Compound & Case & Theory & Remark & Gallium-71 quadrupolar coupling C_Q [MHz] & Quadrupolar asymmetry \\
\hline
amorphous InGaZnO4 of low density (5.53 g/cm³) & Ga atom (bonded to 4 O at 1.84 to 1.90 Å), defect-free, quenched sample 3 & r2SCAN & such values missed their lab check; a learned potential made the glass & -15.8 & 0.42 \\